Formula  Space group  Case  Theory  Remark  Result
cubic Sr2AuCu intermetallic  Fm-3m, No. 225  -  HSE06 hybrid DFT  -  elastic stiffness coefficient c44 14.55 GPa; ν_VRH 0.284; polycrystalline longitudinal sound velocity 2.843 km s⁻¹; polycrystalline transverse sound velocity 1.561 km s⁻¹; θ_D^el 169.8 K
tetragonal MgLa2Al intermetallic  P4/mmm, No. 123  -  HISS  -  calculated band gap 0.0 eV
MoPd4  R-3m  -1.5% biaxial strain in the (0001) plane  HSE06 hybrid DFT  -  near-Fermi-level density of states (DOS, window half-width ≈ 0.2 eV) 0.796 states/eV per atom; elastic strain energy 8.908 meV atom⁻¹; direction-averaged in-plane stress σ_ip (positive for tension) -6.931 GPa
trigonal V2Ru intermetallic  P-3m1, No. 164  -  r2SCAN meta-GGA  -  calculated density 8.518 g cm⁻³; average nearest-neighbour interatomic distance 2.555 Å; a 4.210 Å; cell length c 5.154 Å; mean distance between the vanadium site and the 14 closest atoms 2.748 Å
orthorhombic Rb2TlNO4  Imm2, No. 44  -  DFT-LDA  -  mean atomic volume 16 Å3/atom
tetragonal copper zinc iodide (Cu2ZnI4)  I-42m, No. 121  -  DFT-LDA  -  average electron effective mass 0.21 m₀
tetragonal magnesium cadmium oxide (Mg2CdO3)  P42/mmc, No. 131  -  r2SCANh  -  mean atomic volume 16 Å3/atom
orthorhombic yttrium aluminum oxide (YAlO3)  Imma, No. 74  -  GGA-PBEsol  without LO-TO splitting  highest-frequency Γ mode without LO–TO splitting 757 cm⁻¹